First-principles data

When an O atom (bonded to H and C, and to Ir of the surface) of intact adsorbed hexafluoroacetylacetone (enol) on Ir(111)-(2×2)-O (θ = 1/4, fcc sites) (at a coverage of 0.98/nm²) is calculated with PBEsol ΔSCF on r2SCAN+rVV10 geometries (remark: not checked against measurements; a bond of the surface opens), the core-level O 1s binding-energy shift (relative to O bonded to H and C in gaseous Hhfac, after adding the adsorbate-free surface's work function) is -1.96 eV.
We ran PBEsol + Landauer transport on Ru at the Σ3 (111)[1-10] symmetric tilt grain boundary (coherent twin) in fcc Cu (substituting for Cu, 6.02 solute atoms per nm²) (remark: the same calculation in r2SCAN missed its lab check on pure metals' clean boundaries; the solute hardly binds there; the solute's site lies off the boundary plane; may not be converged) and found that its increase in resistance-area product over the clean boundary is 0.695 fΩ m², its RA product is 0.721 fΩ m², its R̄ is 44.6 % and its conductance per area from the Landauer formula is 0.6177 ×10¹⁵ S/m².
We ran HSE06 on r2SCAN geometries on an O atom (bonded to 2 In and 1 Ga at 1.84 to 2.19 Å) in amorphous InGaZnO4 of low density (5.24 g/cm³) (defect-free, quenched sample 8) (remark: such values missed their lab check; a learned potential made the glass) and found that its NQCC C_Q for ¹⁷O is 4.70 MHz.
When an interstitial W atom in diamond (C) is calculated with DD-RSH-CAM (remark: a lower state may be missing; not converged with the cell's size; spin-orbit coupling matters here, and is left out; less sure for a partly filled d or f shell; this method missed its lab check), the (0/+1) thermodynamic transition level above the valence band edge is 1.05 eV, the (0/+1) thermodynamic transition level below the conduction band edge is 4.50 eV, the (−1/0) thermodynamic transition level above the valence band edge is 4.88 eV and the (−1/0) thermodynamic transition level below the conduction band edge is 0.68 eV.
We ran HSE06 on O on N's site next to a vacancy of Si in Si2N2O (Cmc21) (charge -2, spin 1/2, about C1 symmetry, nucleus: Si with 2 O at 1.65 to 1.67 Å and 2 N at 1.66 to 1.75 Å, part of the defect, 1.66 Å from the atom with the most spin) and found that its Voronoi spin population of the atom is 0.010 electrons, its net s-electron spin within the atom's projector augmented-wave sphere is -0.002 electrons, its spin-up minus spin-down p occupation in the atom's PAW sphere is -0.002 electrons and its d contribution to the site's PAW-sphere spin magnetisation is 0.008 electrons.
We ran r2SCAN on the C-H pair (C$_{O}$–H$_{i}$) in alpha-Al$_{2}$O$_{3}$ (R$\bar{3}$c, no. 167) (charge +3, C1 symmetry, local vibrational mode: the 2nd highest of 4, a bend or wag of H across its bond to C) and found that its fraction of the mode's kinetic energy localized on the defect's H atom is 0.88, its fraction of the mode's kinetic energy localized on the defect's C atom is 0.08 and its vibration angle of the defect's H atom with respect to the c-axis is 16 degrees.
When a neutral C atom on Ge's site in Cl-terminated Ge(001)-(2×1) (in-plane supercell area 1.28 nm²) is calculated with rev-vdW-DF2//r2SCAN+rVV10 (remark: r2SCAN+rVV10 missed its lab check), the energy of the atom in the sixth layer relative to the ninth layer is -0.04 eV.
We ran ωB97M-V/SMD//B3LYP-D4 on the aqueous-phase Si-Si bond-breaking reaction of OH⁻ with Si(OSiH$_{3}$)$_{3}$-SiH$_{3}$ (a model compound for silicon underneath its native oxide layer) (associative attack at 1 molar etchant, with 3 more water molecules included explicitly) (remark: this method missed its lab check) and found that its contribution of the gas-phase electronic energy to Δ‡G at T = 25 °C is -77.0 kJ/mol, its continuum solvation correction ΔΔG_solv to the free-energy barrier at 25 °C is 51.2 kJ/mol, its zero-point component ΔE$_{ZPE}$ of the Gibbs activation energy at 25 °C is 5.1 kJ/mol, its thermal enthalpy term ΔH‡_therm of the Gibbs energy of activation at 25 °C is -4.1 kJ/mol and its ΔG‡ − ΔH‡ at 25 °C (entropic term, −TΔS‡) is 67.3 kJ/mol.
We ran HSE06 on O at an interstitial site in amorphous In-Ga-Zn oxide (In:Ga:Zn = 1:2:1 at. ratio) (at a site where it rests at charge 0 as a peroxide ion, with O bonded to Ga at 1.89 Å, Zn at 2.09 Å, and O bonded to Zn at 2.03 Å, In at 2.16 Å, Fermi level at the conduction band minimum, against ½O2) (remark: a learned potential made the glass; not checked against measurements, and a related check on crystals missed; a single hole may be bound too weakly; one site in one model; a lower form of another sort isn't counted) and found that its formation energy in charge state -1 is 0.56 eV.
We ran rev-vdW-DF2 on an ordered monolayer of the carboxylic acid C9H18O2 (R-COOH → RCOO* + ½ H2, R = octyl) on clean Mo(110) (molecules packed at 3.58 per nm², 1 to a cell) (remark: a carboxylate has bent over, and binds through its carbon too) and found that its n(gauche) for the tail bonds is 0 per cell, its average number of bonds to the surface is 6 per molecule, its avg. bond length, adsorbate O to substrate Mo is 2.17 angstrom and its avg. bond length, adsorbate C to substrate Mo is 2.40 angstrom.
We ran transition-state theory on rev-vdW-DF2//r2SCAN+rVV10 on the reaction O-H* + Hf(OtBu)4 → O-Hf(OtBu)3* + tBuOH (Hf(OtBu)4 = tetrakis(tert-butoxo)hafnium) at a full inhibitor layer of trimethoxy(propyl)silane (bound by Si(nPr)(OMe)3 + H* → SiC5H13O2* + CH4O; 2.8 per nm²), less one molecule per cell, on amorphous SiO$_{2}$ with 4.1×10¹⁴ OH/cm² (1.45 nm² supercell, gas pressure 10 Pa) (remark: not checked against measurements; one patch of a glass that a learned potential made; the slab has a lower form; with estimated vibrations) and found that its base-10 logarithm of the reverse rate coefficient in s⁻¹ at 250 °C is 11.6 and its log10 of the reactive uptake coefficient at 250 °C is -23.1.
We ran PBEsol on zb-Al$_{0.75}$Sc$_{0.25}$N:Ca,Zr with Ca on 4.17% and Zr on 4.17% of cation sites (σ = 0, single SQS configuration, Al$_{32}$Sc$_{12}$Zr$_{2}$Ca$_{2}$N$_{48}$) (remark: not checked against measurements) and found that its energy relative to the wurtzite-type (B4) structure is 118.3 meV per formula unit.
We ran HSE06 on r2SCAN geometries on an In atom (neighbours O at 2.09, 2.16, 2.17 and 2.17 Å; nearest metal Zn at 2.99 Å; 1.67 Å from the defect) with the most spin in its sphere at an O vacancy (charge +1; the missing O was bonded to 2 In and 2 Zn; nearest metals In at 1.7 Å, Zn at 2.2 Å, Zn at 2.5 Å, In at 2.6 Å and Zn at 2.9 Å) in a-In-Zn-O (cation ratio In:Zn = 1:2) (remark: not checked against measurements; a learned potential made the glass; it may ionize in a larger cell; this method's Ga and In couplings were 30 to 70% too small in two measured radicals; the isotropic part lacks core polarization; this form is never the stable one in HSE06) and found that its isotropic part of the ¹¹⁵In hyperfine tensor is 2854 MHz, its principal hyperfine parameter A$_{ii}$ of ¹¹⁵In (smallest in magnitude) is 2759 MHz, its A$_{mid}$(¹¹⁵In) (hyperfine principal value of intermediate magnitude) is 2765 MHz and its A$_{max}$(¹¹⁵In) (hyperfine principal value of largest magnitude) is 3039 MHz.
We ran r2SCAN+rVV10 on the reaction 1/2 F2(g) → F(surface) on initially bare Al(111), after adsorbing 1.2 F per nm² (0.83 nm² cell) (remark: this method missed its lab check) and found that its ΔE$_{r}$ averaged over coverage from 0 to this value is -4.20 eV.
When SiH$_{3}$N(CH$_{3}$)$_{2}$ on Si-terminated HfSi(210) (b < c < a setting) is calculated with rev-vdW-DF2 (remark: this method missed its lab check), the energy of adsorption (negative = exothermic) is -1.79 eV and the ΔE$_{f}$ [CH$_{4}$(g)/NH$_{3}$(g)/SiH$_{4}$(g)/H$_{2}$(g) reference] is -0.17 eV.
We ran HSE06 ΔSCF on r2SCAN geometries on an In atom (neighbours O at 2.08, 2.12, 2.14, 2.18, 2.38 and 2.49 Å; nearest metal Ga at 3.06 Å; 2.59 Å from the defect) at interstitial H (charge +1; as a hydroxyl; nearest metals Zn at 2.6 Å, In at 2.6 Å, In at 2.6 Å, Zn at 3.0 Å and Ga at 3.0 Å) in amorphous mixed oxide of indium, gallium and zinc in the atomic proportions 2:1:1 (remark: not checked against measurements; a learned potential made the glass; without the cell's charged background, about 0.2 eV higher per unit of positive charge) and found that its In 3d XPS binding energy shift vs. the mean over In atoms in the defect-free film is -0.02 eV.
We ran r2SCAN-D4//ωB97X-D3(BJ) on the gas-phase dissociative ionization e⁻ + Hf(NMe2) → Hf⁺ + NMe2 + 2 e⁻ (remark: not checked against measurements; an atom's spin-orbit lowering may be too small) and found that its E$_{th}$ (thermochemical, 0 K) is 10.39 eV.
When one Al atom on free-standing pristine monolayer MoS$_{2}$ in the 1H phase, under 4% biaxial tension (transition-state structure for through-plane migration across the sheet) is calculated with r2SCAN+rVV10, the vertical distance from the sheet midplane is 0.96 angstrom, the Bader charge of Al is 2.29 e, the local magnetic moment on the Al atom from Hirshfeld partitioning is 0.05 Bohr magnetons, the total magnetic moment is 1 Bohr magnetons, the closest Al–S distance is 2.11 angstrom and the closest Al–Mo distance is 2.46 angstrom.
We ran rev-vdW-DF2 on the band of the antisymmetric Si-H stretch of SiH3 bonded to Ge (2 modes per cell) at the reacting site after the step SiH4(g) → SiH3* + H* (at the two atoms of one dimer (bare Si and bare Ge)) on Si(001)-2×1 with all other surface sites capped by H (2.4 nm² per periodic cell) (remark: the product may have lower forms) and found that its avg. bond length (stretching bonds) is 1.496 angstrom.
When Sn substitutional at the W site of freestanding single-layer 2H-WS$_{2}$ is calculated with HSE06 (remark: not checked against measurements), the formation energy when neutral (from α-Sn and bcc W) is 5.74 eV.
We ran r2SCAN on Ca:Hf$_{0.5}$Zr$_{0.5}$O$_{2}$ in the antipolar Pbca phase, 3.12 cation% Ca, with compensating V_O on 1.56% of O sites (epitaxial constraint: polar phase (111), biaxial strain +3%, orientation of lowest energy for this phase, 1 SQS, Zr$_{16}$Hf$_{15}$CaO$_{63}$) (remark: not checked against measurements) and found that its short lattice constant of the pseudocubic cell is 5.117 angstrom, its b$_{pc}$ (a$_{pc}$ ≤ b$_{pc}$ ≤ c$_{pc}$) is 5.154 angstrom and its longest edge of the pseudocubic cell is 5.327 angstrom.
We ran r2SCAN+rVV10 on La-substituted wurtzite Al$_{0.75}$Sc$_{0.25}$N (16.7% cation-site substitution) (film orientation (0001), -2% biaxial strain, Al$_{28}$Sc$_{12}$La$_{8}$N$_{48}$ simulation cell, one quasi-random structure) and found that its theoretical density is 4.259 g/cc, its effective IR-active phonon frequency for E ⊥ c is 489 cm⁻¹ and its effective polar phonon frequency (∥ c) is 438 cm⁻¹.
When splitting of Al(CH$_{2}$CHCH$_{2}$)Cl* into AlCl* + CH$_{2}$CHCH$_{2}$* on the mixed aluminum/nickel-terminated NiAl(110) surface is calculated with harmonic transition-state theory on r2SCAN+rVV10//rev-vdW-DF2 (remark: the same calculation in rev-vdW-DF2 missed its lab check on barriers; the saddle has no imaginary mode on a rigid slab), the log10(k$_{f}$/s⁻¹) at 200 °C is 9.9, the log10(k$_{f}$/s⁻¹) at 300 °C is 10.2, the log10(k$_{f}$/s⁻¹) at 400 °C is 10.4 and the 300 °C reverse rate constant per site at unit coverages, log10(k/s⁻¹) is 11.5.
We ran B2GP-PLYP-D3(BJ)//ωB97X-D3(BJ) on electron-impact ion-pair formation from gas-phase NHF giving NF⁺ and H⁻ (remark: not checked against measurements) and found that its E$_{th}$ (thermochemical, 0 K) is 14.86 eV.
We ran harmonic transition-state theory on optB88-vdW//rev-vdW-DF2 on AlHCl2* dissociation to AlCl2* + H* on the (110) face of the γ phase of TiAl, Al-terminated (remark: the same calculation in rev-vdW-DF2 missed its lab check on barriers) and found that its log10(k$_{f}$/s⁻¹) at 200 °C is 11.9, its log10(k$_{f}$/s⁻¹) at 300 °C is 12.1, its log10(k$_{f}$/s⁻¹) at 400 °C is 12.3, its 300 °C reverse rate constant per site at unit coverages, log10(k/s⁻¹) is 8.1 and its log10 of the reactive sticking coefficient at 300 °C is 0.0.
When one V atom on free-standing monolayer 1H-MoS2 with a 21.8° tilt boundary of pentagons and heptagons, with Mo-Mo bonds is calculated with r2SCAN+rVV10 (remark: this method missed its lab check), the E$_{b}$ at the lowest-energy site, relative to the free atom (positive = bound) is 5.02 eV, the E$_{TS}$ − E$_{free}$ atom for penetration through the sheet is -4.34 eV, the energy of the V atom at its global minimum site, bulk V as reference is -0.11 eV, the ΔE$_{TS}$ for passing through the sheet (ref. bulk V) is 0.57 eV, the most favorable site energy, adatom on the perfect sheet as reference is -2.58 eV and the E$_{TS}$ for penetration vs. adatom on the pristine sheet is -1.91 eV.
We ran r2SCAN+rVV10 on initially bare anatase TiO2(101), after replacing 1.7 O per nm² by 2 Cl each (1.16 nm² cell) (remark: from a provisional projection) and found that its average Ti-O back-bond ICOHP before surface modification (bonds that stay intact, surface Ti that receives 1 added Cl) is -4.33 eV and its ICOHP_avg,after of retained Ti–O back bonds for surface Ti coordinated by 1 added Cl is -4.40 eV.
When the reaction SiBr3N(CH3)2* → N(CH3)2* + SiBr3* on Si-terminated NbSi2(10-12) is calculated with r2SCAN+rVV10//rev-vdW-DF2 (remark: the same calculation in rev-vdW-DF2 missed its lab check), the activation barrier relative to the adsorbed reactant is 1.28 eV and the apparent activation energy relative to the gas-phase reactant is 0.48 eV.
We ran DD-PBE0 on oxygen interstitial defect in a-In-Ga-O, In/Ga = 1/2 (at a site where it rests at charge 0 as a peroxide ion, with O bonded to Ga at 1.82 Å, and O bonded to Ga at 1.81 Å, Ga at 2.22 Å) (remark: a learned potential made the glass; not checked against measurements, and a related check on crystals missed; a single hole may be bound too weakly; one site in one model; includes a lasting rearrangement of the glass; a lower form of another sort isn't counted) and found that its (−1/0) thermodynamic transition level below the conduction band edge is 1.20 eV, its (−2/−1) thermodynamic transition level below the conduction band edge is 2.67 eV, its (−1/0) thermodynamic transition level above the valence band edge is 2.70 eV and its (−2/−1) thermodynamic transition level above the valence band edge is 1.24 eV.
When Gd-substituted wurtzite GaN (33.3% cation-site substitution) (fully relaxed, one Ga$_{32}$Gd$_{16}$N$_{48}$ SQS, uniform switching through the layered hexagonal (P6_3/mmc) structure) is calculated with PBEsol (remark: the same calculation in r2SCAN+rVV10 missed its lab check; real films switch at far lower fields), the intrinsic E$_{c}$ from the steepest slope of the path (forward) is 22.9 MV/cm and the homogeneous-switching coercive field from the path's steepest slope, backward is 24.2 MV/cm.
When gaseous GeMe3(O2CH) is calculated with PBE0-D3(BJ), the central-atom-to-ligand Ge-C distance is 1.933 angstrom, the d$_{min}$(Ge-O), central atom to ligand is 1.858 angstrom, the longest Ge–O coordination distance at the Ge center is 2.957 angstrom, the intrinsic atomic orbital (IAO) charge of the central Ge atom is 1.20 e and the central-atom Ge charge from Bader charge analysis is 1.79 e.
We ran LAK on r2SCAN geometries on an O atom (bonded to 3 Ga; 2.27 Å from the defect) at an O vacancy (charge +2; the missing O was bonded to 3 Ga; nearest metals Ga at 1.7 Å, Ga at 2.0 Å, Ga at 2.0 Å, Ga at 3.0 Å and Ga at 3.5 Å) in Ga$_{2}$O$_{3}$ (amorphous) (remark: such values missed their lab check; a learned potential made the glass; includes a lasting rearrangement of the glass) and found that its NQCC C_Q for ¹⁷O is 5.78 MHz.